a-In–Ga–Zn–O with cation ratio In:Ga:Zn = 1:3:6, Zn atom (bonded to 4 O; 3.34 Å from the defect) at an O vacancy (charge 0; the missing O was bonded to 2 In, 1 Ga and 1 Zn; nearest metals Zn at 1.8 Å, In at 1.8 Å, Ga at 2.3 Å, In at 2.6 Å and Zn at 3.3 Å); DFT-r2SCAN (remark: not checked against measurements; a learned potential made the glass; it may ionize in a larger cell; with the core hole its sign may differ); initial-state Zn 1s binding-energy shift (relative to its element's mean in the defect-free film) 0.06 eV; initial-state Zn 1s binding-energy shift (relative to the same atom without the defect) 0.12 eV
bare (110) face of molybdenum, GaCl3 adsorbed on a full inhibitor layer of (dimethylamino)trimethylsilane (bound by SiMe3(NMe2) → SiC5H14N* + ½ H2; 2.0 per nm²), 1.54 nm² supercell; r2SCAN+rVV10; shortest distance from the molecule's Cl to the surface's Mo 2.58 Å; shortest distance from the molecule's Ga to an inhibitor's C 1.94 Å; height of the precursor's Ga above the undisturbed layer's top heavy atom -1.3 Å; net Bader charge of the adsorbed molecule -0.50 e
gaseous AsH2(OiPr), name: isopropoxyarsine; PBE0-D3(BJ)//ωB97X-D3(BJ) (remark: not checked against measurements; the ion is at best metastable); adiabatic ionization energy 8.76 eV; adiabatic electron affinity -0.23 eV; anion vertical detachment energy 1.06 eV
α-quartz silicon dioxide, C_O center, spin-polarized, total moment 1 μB at charge state +1 and 2 μB at charge state 0, not the lowest-energy structure but a metastable one at charge state 0; HISS (remark: one charge is never the lowest (negative U)); mass-weighted displacement ΔQ between the charge states (+1/0) 11.56 amu^½ Å; largest displacement of an atom between the charge states (+1/0) 0.85 Å
CH₃C(C)CH adsorbed on Ru(0001) with an O precoverage of 9.8 nm⁻², surface cell area 1.02 nm²; rev-vdW-DF2; shortest bond from adsorbate C to surface Ru 1.98 Å; longest C-C bond length within the adsorbate 1.50 Å; C-H bond length within the adsorbate 1.10 Å
formation of [Co(C₆H₄O₂)(OH)(H₂O)]⁻ from [Co(C₆H₄O₂)(H₂O)₄] in aqueous solution with release of 2 H₂O and one H⁺, ligand, in any protonation state: catecholate; ωB97M-V/SMD//B3LYP-D4 with 12 explicit outer waters (remark: this method missed its lab check; the method's mean absolute error on like measurements is 1.6 log units); pKa at 25 °C 16.1; standard Gibbs energy of reaction at 25 °C 92.1 kJ/mol
initially bare Cu(100), after adsorbing 1.0 Br per nm², reaction HBr(g) → Br(surface) + 1/2 H2(g), 1.01 nm² cell; rev-vdW-DF2//r2SCAN+rVV10 (remark: r2SCAN+rVV10 missed its lab check); mean reaction energy (from zero up to this coverage) -1.53 eV
amorphous Si₂N₂O surface with 1.7 NH₂/nm², 3.4 OH/nm² and 3.4 NH/nm², etch step (*NH)2(*O)Si(OH) + HF(g) + H2O(g) → (*NH)(*O)SiF(OH) + *NH2 + H2O(g) (HF breaking the Si-N back bond, with H2O as the proton's relay), reacting Si: initial d(Si-O) = 1.62, 1.66 Å, d(Si-N) = 1.70, 1.73 Å, 1.73 Å bond broken, 1.18 nm² supercell; transition-state theory on r2SCAN+rVV10 (remark: this method missed its lab check on barriers; its edge-sharing tetrahedra may be unusually reactive; one patch of a glass that a learned potential made; one site of one small amorphous model; the surface is metastable, as it has a lower form); log10 of the rate constant of crossing the barrier in s⁻¹ (from the adsorbed state, 25 °C) -5.5; log10 of the rate constant of crossing the barrier in s⁻¹ (from the adsorbed state, 250 °C) 1.6; log10 of the rate constant of crossing the barrier in s⁻¹ (from the adsorbed state, 600 °C) 5.3
a-InGaZnO₄ model prepared by cooling at 3 K/ps, O atom (neighbours Ga at 1.87 Å (which has 4 O), Ga at 1.88 Å (5 O), Zn at 1.99 Å (4 O); 2.63 Å from the defect) at interstitial H (charge 0; as H on metal; nearest metals Zn at 1.8 Å, Zn at 1.9 Å, Ga at 2.5 Å, Zn at 2.8 Å and Ga at 3.2 Å); DFT-r2SCAN (remark: a learned potential made the glass; the structure isn't a minimum in HSE06; this form is never the stable one in HSE06); net s spin on the atom (in its PAW sphere) 0.003 electrons; net p spin on the atom (in its PAW sphere) 0.058 electrons
amorphous HfO₂ bearing 6.7 OH groups per square nanometer, Zr atom (bonded to 4 Cl, and to 2 O of the surface) of intact adsorbed ZrCl4, surface coverage 0.84 nm⁻²; PBEsol ΔSCF on r2SCAN+rVV10 geometries (remark: its lab check passed, but had no case like this; one small patch, and a learned potential made the glass; its calibration, in a metal, may not carry over; a bond of the surface opens; less sure for a transition metal in a compound); core-level Zr 3d5/2 binding energy (from the vacuum level of the adsorbate-free surface, calibrated to one measured line) 186.34 eV
zincite (zinc(II) oxide), Bi_Zn center, best-case growth conditions for incorporation, μ_Bi = 0 eV and μ_Zn = -1.15 eV with the elemental standard states as zero; r2SCAN with HSE06 band edges (remark: not checked against measurements); formation energy with Fermi level at valence band top (charge +1) -0.97 eV; formation energy with Fermi level in mid gap 0.31 eV
Ag_Co at the Σ11 (113)[11̄0] symmetric tilt grain boundary in CaF2-type CoSi₂, 1 solute atom per 0.94 nm²; DFT-r2SCAN (remark: not checked against measurements; the host has moments that may be an artifact; the fracture surfaces are metastable); Rice-Wang change in the work of separation per solute atom (negative if embrittling) (solute at its most stable site on either fracture surface) -1.71 eV; change in the work of separation per area (solute at its most stable site on either fracture surface) -0.29 J/m²; free-surface segregation energy from a substitutional site in bulk CoSi2 (negative if bound) (solute at its most stable site on either fracture surface) -2.51 eV
gaseous VCl3(NHMe)⁺, cation of: trichloro(methylamido)vanadium; ωB97M-V//ωB97X-D3(BJ) (remark: the ion is at best metastable); ground-state spin multiplicity 1
ZnO (P63mc) with Hf on 1.39% of the Zn sites (5.9×10²⁰ cm⁻³), periodic array of neutral dopants, at the undoped r2SCAN lattice, no spin-orbit coupling; LAK on r2SCAN geometries (remark: not checked against measurements); dopant scattering potential for electrons (rms matrix element times cell volume, between states 0.40 Å⁻¹ apart and 0.54 eV from the band edge) 90 eV Å³
Σ3 [11̄0] asymmetric tilt CSL boundary joining the (110) and (114) planes in diamond-cubic silicon; DFT-r2SCAN (remark: not checked against measurements; may depend on the cell's size); work of separation to the crystal's plain, relaxed faces 3.09 J/m²
Σ11 (113)[1-10] symmetric tilt grain boundary in bcc Ta; DFT-r2SCAN; shortest Ta-Ta distance 2.55 Å
the gas-phase dissociation V(OMe)3 → V(OMe)2 + OCH3; B2GP-PLYP-D3(BJ)//ωB97X-D3(BJ) (remark: not checked against measurements); bond dissociation energy at 0 K 3.39 eV
Ru₂Si [Pnma], Va_Ru center, Wyckoff 4c site of Ru, shortest interatomic distance 2.44 Å (to Si); DFT-r2SCAN; relaxation volume (192-site supercell) -4.7 Å³; distance from the vacant site to the nearest Si atom 2.28 Å
free pair of neutral neon and technetium atoms, lowest state identified, atoms colliding head-on, vs. initial relative kinetic energy; scalar-relativistic PBE0 (remark: not checked against measurements); distance of closest approach (at 1000 eV) 0.4762 Å; distance of closest approach (at 3000 eV) 0.3112 Å
the reaction IrF4* → IrF3* + F* on Al/Ir-terminated IrAl(110); rev-vdW-DF2 (remark: the saddle has no imaginary mode on a rigid slab; further bonds break past the saddle); Ir-F distance in the transition state (breaking bond) 3.17 Å; net Bader charge on the adsorbate in the transition state -2.61 e; zero-point correction to the forward barrier -0.05 eV
transition state of the gas-phase protolysis Ru(CH3)Cp(CO)2 + N2H4 → Ru(NH2NH)Cp(CO)2 + CH4, singlet pathway; ωB97X-D3(BJ); H-C distance (forming bond) 1.43 Å; H-C Mayer bond order (forming bond) 0.43
near-interface O vacancy in Al₂O₃/4H-SiC(0001), 0.8 Å into the amorphous Al2O3 from interface 1, the Si face, (0001), of 4H-SiC against Al2O3, total charge +1, reaction: H in the O vacancy → the vacancy + H on a nearby anion; r2SCAN + harmonic transition-state theory (remark: one path at one site in one model; only H's modes are counted; no tunnelling; not checked against measurements); kinetic isotope effect on the forward rate, hydrogen over deuterium (at 125 °C) 2.0; kinetic isotope effect on the forward rate, hydrogen over deuterium (at 400 °C) 1.7
H₂S on the bare titanium (0001) surface, 0.84 intact molecules per nm²; rev-vdW-DF2 (remark: the same calculation in r2SCAN+rVV10 missed its lab check; the program warned about an electronic state; at best metastable, as a reacted form is lower in r2SCAN+rVV10); adsorption energy (negative if bound) -1.14 eV
an isolated pair of neutral La and Lu atoms, lowest electronic state found, relative to the separate atoms; scalar-relativistic MP2 (remark: not checked against measurements); interaction energy (1.2 Å apart) 121.7 eV; interaction energy (1.3 Å apart) 79.74 eV; interaction energy (1.4 Å apart) 52.32 eV; interaction energy (1.5 Å apart) 34.19 eV; interaction energy (2 Å apart) 2.613 eV; interaction energy (2.2 Å apart) -0.163 eV
formation of [SH]⁻ and rearranged [CH₂CH₂SH]⁺ from HSCH₂CH₂SH(g) by an electron-impact ion-pair process, parent molecule: 1,2-ethanedithiol; CCSD(T)//ωB97X-D3(BJ) (remark: not checked against measurements); thermochemical threshold energy at 0 K 7.57 eV
gas-phase reaction Si2H6 → SiH3SiH + H2; ωB97M(2)//PBE0-D3(BJ) (remark: the same calculation in ωB97M-V missed its lab check on main-group barriers; the saddle lies below the separated products); activation enthalpy at 298 K (one step) 217.2 kJ/mol
amorphous TiO₂ surface bearing 4.1 OH groups per nm², reaction O-H* + Hf(NMe2)4 → O-Hf(NMe2)3* + HNMe2 (Hf(NMe2)4 = tetrakis(dimethylamido)hafnium) at a full inhibitor layer of pyridine (bound by pyridine + H* → C5H6N*; 1.4 per nm²), 10 Pa gas pressure, 1.46 nm² cell; transition-state theory on optB88-vdW//r2SCAN+rVV10 (remark: not checked against measurements; from a constrained structure, not a true saddle; one patch of a glass that a learned potential made; the reference layer relaxed to a lower form; with estimated vibrations); Arrhenius activation energy of the reaction from the adsorbed state (250 °C) 0.68 eV; log10 of the rate constant of the reaction from the adsorbed state in s⁻¹ (250 °C) 6.5; log10 of the reaction probability per collision (250 °C) 0.0
Mo₂N(001) slab (β phase, Mo/N termination) with PH₂ adsorbed; optB88-vdW//rev-vdW-DF2 (remark: the same calculation in rev-vdW-DF2 missed its lab check; some starts fell apart, so it may be short-lived); formation energy (against PH3(g) and H2(g)) -1.68 eV
an isolated pair of neutral C and Ge atoms, lowest electronic state found, spin-unrestricted; scalar-relativistic CCSD(T) (remark: unlike r2SCAN's); net number of unpaired spins (1.5 Å apart) 0.00
gas-phase reaction GeCpMe3 → GeMe3 + Cp; PBE0-D3(BJ); shortest Ge-C distance to the leaving ligand in the reactant 2.011 Å; longest Ge-C distance to the leaving ligand in the reactant 3.609 Å; total Wiberg-Mayer bond order to the leaving ligand 0.87; relaxed force constant of the bond that breaks 188 N/m; Bader charge on the leaving ligand in the reactant -0.45 e; electronic dissociation energy to unrelaxed fragments 331 kJ/mol
junction of (001)-oriented rock-salt TiC with (111)-oriented face-centered cubic iridium, sequence from the lowest layer up, 11:16 near-coincidence of surface cells, strains within 1%, 4° rotation between one crystal's close-packed rows and the next's; LAK + Landauer transport (remark: the same calculation in r2SCAN missed its lab check on sharp joins of pure metals; an idealized interface); specific resistance 3.32 fΩ m²; mean electron reflection probability (incident from the lower TiC) 37.8 %; mean electron reflection probability (incident from the upper Ir) 89.6 %; Landauer conductance per area 0.1918 ×10¹⁵ S/m²
the reaction SiI2CH3* → SiICH3* + I* on Si-terminated C54-TiSi2(111); rev-vdW-DF2 (remark: not checked against measurements); reaction energy (each species adsorbed separately) -0.19 eV